Computed values

compound, symmetry, method, mh* (harmonic average over directions) [m_0]
Sb2S2Se, R-3m, LDA, 0.511